DFT results

CuGaTe2 (P3m1) | OFR2 | DOS near E<sub>F</sub> (about ±0.4 eV): 0.253 states/eV per atom
antiperovskite MgCo3C (Pm-3m), Cu substituting for Mg, 12.5% Cu | HISS (remark: doubtful: the cell isn't fully relaxed) | DOS near E<sub>F</sub> (about ±0.4 eV): 0.241 states/eV per atom | DOS spin polarization near E<sub>F</sub>: -73.51 % | total magnetic moment per cell: 44.87 μ_B | maximum atom-resolved spin moment: 2.076 μ_B